DFT results

According to a mean-field microkinetic model on r2SCAN+rVV10//rev-vdW-DF2 (worse than guessing on published processes), thermal ALD of Ru on Ru(0001) from Ru(MeCp)2, then O2, then H2 (doses: 10 Pa for 2 s then 100 Pa for 10 s then 100 Pa for 10 s, with 5 s purges) (remark: this model missed its lab check; the model has no sink for the precursor's carbon, so any that stays limits growth; no growth of Ru; that may be false, as this functional puts deposition too far uphill) has a net Ru growth per cycle at 200 °C of 0.12 atoms/nm².